Simulation summary

Compound  Space group  Theory  Remark  Result
Pt$_{4}$GaBi$_{5}$  C2/m  r2SCAN  -  mean net atomic charge of Pt from Bader analysis -0.82 e; mean net atomic charge of Ga from Bader analysis 0.82 e; mean net atomic charge of Bi from Bader analysis 0.49 e
Sc$_{2}$CrInC  P4/mmm  r2SCAN  -  largest on-site spin moment (sphere-integrated) 2.58 Bohr magnetons
ZrV$_{6}$Ge$_{6}$  P6/mmm  r2SCAN  metallic, and in good metals electrons carry most of the heat  K/μ 1.40; speed of longitudinal sound waves 6.66 km/s; shear-wave speed c$_{s}$ 4.03 km/s; Debye-averaged speed of sound 4.45 km/s; Debye temperature 539 K; amorphous limit of the lattice thermal conductivity 1.4 W m⁻¹ K⁻¹
FrK$_{2}$CoO$_{2}$  I4/mmm  r2SCAN  -  site-averaged Co spin moment (incl. induced contributions) 2 Bohr magnetons
CaMg$_{2}$Zn  P4/nmm  r2SCAN  -  abs(C$_{Q}$) for Zn 10.9 MHz; highest Zn NQR frequency 3.26 MHz
κ-Hf$_{9}$W$_{4}$Co  -  r2SCAN  -  11 component of the elastic stiffness tensor in Voigt notation 228 GPa; 12 component of the elastic stiffness tensor in Voigt notation 110 GPa; 13 component of the elastic stiffness tensor in Voigt notation 114 GPa; 33 component of the elastic stiffness tensor in Voigt notation 254 GPa; 44 component of the elastic stiffness tensor in Voigt notation 60.3 GPa
K$_{3}$TlIn$_{2}$Br$_{6}$  C2/m  r2SCAN+rVV10  -  energy offset between the first and second valence bands 0.00 eV
Bi2In4S9  P21/m  r2SCAN+rVV10  -  mean net atomic charge of Bi from Bader analysis 1.36 e; mean net atomic charge of In from Bader analysis 1.42 e; mean net atomic charge of S from Bader analysis -0.94 e